Computed values

Cu [Fm-3m], W_Cu + C_i defect complex, 108-site supercell / RPBE on rescaled r2SCAN geometries (remark: not checked against measurements; only an order of magnitude, with no vibrational entropy) / log10 of the equilibrium pairing constant (the pairs' concentration over the product of the lone atoms', all per host atom, in dilute solution at 100 °C) 18.3 / log10 of the equilibrium pairing constant (the pairs' concentration over the product of the lone atoms', all per host atom, in dilute solution at 400 °C) 10.5